Task: estimate the PBEsol result for a ZrVP(100) slab (Pnma, No. 62) (6.6-Å-thick slab).
Answer: density of states within about 0.2 eV of the Fermi level 0.757 states/eV per atom

Q: What does PET-MAD-S 1.6+D3(BJ) (machine-learned potential) give for Ag2AlInW4O16 (P2, No. 3)?
A: The volume is 11.9 Å³/atom.

Q: What does LDA give for Li(Co) in CoNiGe2 (Pmc2_1, No. 26) (12.5% Li-doped)?
A: The density of states within about 0.4 eV of the Fermi level is 0.371 states/eV per atom.

Q: What does PBEsol give for a neutral Au vacancy (2-fold site) in tetragonal CsAuCl3 perovskite (I4/mmm) (30-atom cell)?
A: The mean outward shift of the defect site's first shell of neighbours is 0.443 Å and the largest shift of a host atom is 0.443 Å.

Q: What does LDA+U give for the (0001) surface of CoTiO3 (R-3) (14.0 Å film)?
A: The largest spin moment on one atom is 2.661 μB.

Q: What does r2SCAN give for PdNiGe2 (Pmn2_1, No. 31)?
A: The density of states within about 0.2 eV of the Fermi level is 0.290 states/eV per atom.

Q: What does PBEsol give for a CuPt-ordered In0.5Al0.5P(11-20) slab (6.0-Å-thick slab)?
A: The surface energy is 0.85 J/m2.

Task: estimate the r2SCAN result for a t-ZrO2(100) slab (9.0-Å-thick slab).
Answer: electron affinity 1.81 eV
Experimentally, ZrO2 (phase not stated) has an electron affinity of 2.07 eV.

Q: What does LDA give for Br(S) in CuS2 (Pa-3, No. 205) (1 out of 16)?
A: The lattice constant a is 5.693 Å, the mean distance from the doped site to its nearest neighbour is 2.328 Å and the change in volume per atom is 1.886 %.

Q: What does PBE give for LiSbSn2O6 (R3)?
A: The mean electron mass is 1.75 m_e.

Task: estimate the PBE result for a Zr2TiN3(10-10) slab (P-3m1, No. 164) (5.5-Å-thick slab) (remark: doubtful: it includes the strain energy of another functional's geometry).
Answer: surface energy 2.56 J/m2

Q: What does r2SCAN give for a C40 NbSi2(0001) slab (P6_222, No. 180) (8.8-Å-thick slab)?
A: The density of states within about 0.2 eV of the Fermi level is 0.721 states/eV per atom.

Task: estimate the PBE+D3 result for Se(Sb) (next to 1 Cd and 3 Sn) in CdSnSb2 (R3m, No. 160) (1 out of 14).
Answer: density of states within about 0.4 eV of the Fermi level 0.283 states/eV per atom

Q: What does LDA give for orthorhombic ZrRuP (remark: doubtful: it includes the strain energy of another functional's geometry)?
A: The energy of formation is -1.22 eV/atom.

Task: estimate the PBE result for a WC-type MoN(11-20) slab (7.2-Å-thick slab).
Answer: surface energy 1.90 J/m2

Q: What does PBE give for As(Ge) in Cr3Si-type V3Ge (12.5% As-doped) (remark: doubtful)?
A: The density of states within about 0.4 eV of the Fermi level is 1.085 states/eV per atom.